Computed values

At the PET-OMat-S (machine-learned potential) level, Cu2HgSiS2TeSe [P1] shows a mixing enthalpy with respect to C2 Cu2HgSiS2Se2 and C2 Cu2HgSiS2Te2 of 4.577 meV/atom. At the PBEsol level, triclinic ordered Cu2HgSiS2Te1.5Se0.5 [#1] shows a mixing enthalpy with respect to C2 Cu2HgSiS2Se2 and C2 Cu2HgSiS2Te2 of 6.040 meV/atom.